Calculated properties

r2SCAN+rVV10 predicts that (0001)-oriented wurtzite-type Ga0.67Sc0.33N between Mo-terminated MoN(0001) electrodes at zero bias (8 cation planes thick, ordered alloy with zigzag chains of the rarer cation, NiAs-type MoN strained to fit the film, single domain, at the interface that the polarization points away from) (remark: not checked against measurements; an interface reacted) has an areal density of contacts from the film's Sc to the electrode's Mo of 10.6 per nm², a shortest length of contacts from the film's Sc to the electrode's Mo of 2.99 Å and a mean length of contacts from the film's Sc to the electrode's Mo of 3.03 Å.